Mn5Si3-type Y5Si3, Ca atom occupying an Y lattice site (15-fold site), doped with 10% calcium
functional: GGA-PBEsol
electronic density of states near the Fermi level (within about 0.4 eV): 0.667 states/eV per atom

ordered NbS0.5Se1.5 (space group P-6m2), Ta atom occupying a Nb lattice site (site 1 of 3), 1/12 substitution
functional: rVV10
electronic density of states near the Fermi level (within about 0.4 eV): 0.749 states/eV per atom

La8PtAs3Te4 (space group R-3m), Se substituting for Te (site 1 of 2), 1 in 8
functional: GGA-PBEsol
electronic density of states near the Fermi level (within about 0.4 eV): 0.589 states/eV per atom

2H-niobium(IV) sulfide, Si atom occupying a S lattice site, 1/16 substitution
functional: BEEF-vdW
electronic density of states near the Fermi level (within about 0.4 eV): 0.501 states/eV per atom

ordered MnSi0.75Ge0.25 (space group R3)
functional: r2SCAN meta-GGA
electronic density of states near the Fermi level (within about 0.4 eV): 0.377 states/eV per atom
spin polarisation near the Fermi level: -31.93 %
maximum local spin moment: 2.335 Bohr magnetons

Sc3Zr3FeBi2 (space group P-62m)
functional: r2SCAN meta-GGA
remark: doubtful: the cells may differ in a second way, such as a distortion that only some of them made, so their differences needn't come from the stated change
electronic density of states near the Fermi level (within about 0.4 eV): 1.106 states/eV per atom

Sr2IrNi (space group R3m)
functional: GGA-PBEsol
electronic density of states near the Fermi level (within about 0.4 eV): 1.178 states/eV per atom

Ca6AuZn5 (space group C2/m)
functional: SG4
electronic density of states near the Fermi level (within about 0.4 eV): 0.657 states/eV per atom

Zr3IrRhAuZn3 (space group P3), Fe atom occupying an Ir lattice site, 1/6 substitution
functional: GGA-PBEsol
electronic density of states near the Fermi level (within about 0.4 eV): 0.617 states/eV per atom

ScPdAuZn (space group F-43m), neutral antisite Au on the Pd sublattice, periodic cell with 32 atoms
functional: HSE06 hybrid DFT
electronic density of states near the Fermi level (within about 0.4 eV): 0.382 states/eV per atom

NiIn5 (space group I4/mcm), Pb atom occupying an In lattice site (10-fold site), 1/20 substitution
functional: r2SCAN meta-GGA
remark: doubtful
electronic density of states near the Fermi level (within about 0.4 eV): 0.312 states/eV per atom

Au4AgZn2Al (space group R-3m), neutral antisite Au on the Ag sublattice, periodic cell with 32 atoms
functional: GGA-PBEsol
electronic density of states near the Fermi level (within about 0.4 eV): 0.269 states/eV per atom

MoN (space group P3m1)
functional: optPBE-vdW
electronic density of states near the Fermi level (within about 0.4 eV): 0.575 states/eV per atom

SrMg2Zn9 (space group C2/m), neutral He interstitial, periodic cell with 36 atoms
functional: GGA-PBEsol
electronic density of states near the Fermi level (within about 0.4 eV): 0.287 states/eV per atom

Co2PdNi2 (space group R3m), Li substituting for Pd, 14.3% Li
functional: r2SCAN meta-GGA
electronic density of states near the Fermi level (within about 0.4 eV): 0.980 states/eV per atom
spin polarisation near the Fermi level: -72.27 %
total spin magnetic moment of the cell: 37.74 Bohr magnetons
maximum local spin moment: 1.994 Bohr magnetons

La6IrP2Se3 (space group P-1), neutral H interstitial, periodic cell with 36 atoms
functional: HSE06 hybrid DFT
electronic density of states near the Fermi level (within about 0.4 eV): 0.402 states/eV per atom

CoAl5 (space group I4/mcm), neutral Al vacancy (9-fold site), 24-atom cell
functional: HLE17
electronic density of states near the Fermi level (within about 0.4 eV): 0.352 states/eV per atom

In3Te4 (space group R-3m), Re atom occupying an In lattice site (site 2 of 2), 1/12 substitution
functional: r2SCAN+rVV10
electronic density of states near the Fermi level (within about 0.4 eV): 0.340 states/eV per atom

Mg2Pd3Sn2 (space group R3m), Cd atom occupying a Pd lattice site (site 2 of 3), 1/12 substitution
functional: HSE06 hybrid DFT
electronic density of states near the Fermi level (within about 0.4 eV): 0.320 states/eV per atom

Ca2Zn3Ga4Al (space group P-4m2)
functional: HSEsol
electronic density of states near the Fermi level (within about 0.4 eV): 0.250 states/eV per atom

LaY3PtCu3 (space group Pmm2)
functional: r2SCAN meta-GGA
electronic density of states near the Fermi level (within about 0.4 eV): 0.749 states/eV per atom
VRH shear modulus G: 20.27 GPa
modulus of elasticity (Hill average): 55.61 GPa
enthalpy of mixing ΔH_mix from the Pmm2 end members Y4PtCu3 and La4PtCu3: 9.383 meV/atom
VRH Poisson's ratio: 0.372
longitudinal acoustic velocity (polycrystalline average): 3.695 km/s

RuNbO4 (space group P-421m), F atom occupying an O lattice site (next to 1 Nb and 2 Ru), 1/16 substitution
functional: MS1
electronic density of states near the Fermi level (within about 0.4 eV): 0.325 states/eV per atom

NpCo2 (space group Fd-3m)
functional: DFT-LDA
electronic density of states near the Fermi level (within about 0.4 eV): 2.115 states/eV per atom
spin polarisation near the Fermi level: 40.90 %
maximum local spin moment: 2.077 Bohr magnetons
lab value: ordered moment = 0.5 μB (cubic Laves phase (MgCu2 type), for Np, neutron diffraction or Mössbauer)

ordered Hf0.75Ti0.25Se1.5Te0.5 (space group P2/m), neutral antisite Ti on the Te sublattice, periodic cell with 24 atoms
functional: MS1
electronic density of states near the Fermi level (within about 0.4 eV): 0.467 states/eV per atom